First-principles data

DFT-r2SCAN run on ZrTi2Sb (P4_2/mmc, no. 131) finished: lattice mismatch strain with the ZnO(0001) substrate at the best simple match = 14.6 %